Computed values

RPBE//rev-vdW-DF2 run on CH3C(O)CHCHCHC adsorbed on the Ru(0001) surface (remark: the same calculation in rev-vdW-DF2 missed its lab check) finished: ΔEf (vs. CH4(g), H2O(g), H2(g)) = 7.20 eV
RPBE//rev-vdW-DF2 run on HCO adsorbed on Rh(111) precovered with 3.0 CH2CHCH2 per nm², 1.01 nm² cell (remark: the same calculation in rev-vdW-DF2 missed its lab check on clean surfaces) finished: ΔEf (vs. CH4(g), H2O(g), H2(g)) = 2.14 eV
optB88-vdW//rev-vdW-DF2 run on CH3C(O)2CHC(CH3)O adsorbed on Mo(321) (remark: the same calculation in rev-vdW-DF2 missed its lab check; some starts fell apart, so it may be short-lived) finished: ΔEf (vs. CH4(g), H2O(g), H2(g)) = 1.11 eV
r2SCAN run on F_O defect in amorphous InGaZnO4 with a low mass density of 5.24 g cm⁻³, EF at the CB minimum, chemical potentials set to half the F2 and O2 energies, oxygen site previously 1.83 Å from Ga, 1.98 Å from Zn and 2.05 Å from In (remark: a learned potential made the glass; not checked against measurements; one site in one model; includes a lasting rearrangement of the glass) finished: energy required to form the defect in charge state -1 = -0.22 eV